Simulation summary

| formula | symmetry | system | method | result |
|---|---|---|---|---|
| V2Ni3 | Cmcm | (100) surface, 19.0 Å film | r2SCAN | mean nearest-neighbour distance 2.441 Å; z_max − z_min of the slab's atomic positions 17.81 Å; shortest nearest-neighbor distance 2.425 Å |
| MgSc2Zn | P4/mmm | - | HSE06 | DOS within ~0.4 eV of EF 0.640 states/eV per atom |